Compound, Space group, Theory, Average volume per atom [A^3/atom]
La4Co3AlO12, R-3c, r2SCAN+U, 11.1
Hg3(BF4)2S2, R-3m, HSE06+D3, 18.8
TaPt5Si, P4/mmm, r2SCAN, 15.5
SrPbS2, P4/mmm, r2SCAN+rVV10, 26.7